Computed values

At the r2SCAN+rVV10 level, a film of PbS (100) [Fm3̄m] on Ba₂BiSbO₆ (011̄2) [R3̄] shows a minimum interfacial distance of 2.37 angstrom.